First-principles data

| Formula | System | Functional | Remark | Number of contacts from film N to electrode Ti, normalized by interface area [per nm²] | Minimum distance between N in the film and Ti in the electrode [Å] | Mean contact distance between the film's nitrogen and the electrode's titanium atoms [Å] | Number of contacts from film O to electrode Ti, normalized by interface area [per nm²] | Minimum distance between O in the film and Ti in the electrode [Å] | Mean contact distance between the film's oxygen and the electrode's titanium atoms [Å] |
|---|---|---|---|---|---|---|---|---|---|
| a shorted capacitor of wurtzite Al0.67Sc0.33N (0001) between Ti-ended TiN(111) electrodes | 8 cation planes thick, ordered alloy with zigzag chains of the rarer cation, rock-salt TiN strained to fit the film, single domain, with 1/3 O added for each outermost cation at its top interface, polarized away from the top interface, at the interface that the polarization points away from | r²SCAN+rVV10 | not checked against measurements; the electrode is strained by up to 5.6%; an interface reacted; the film reconstructed here | 32.6 | 2.06 | 2.15 | 10.9 | 2.14 | 2.18 |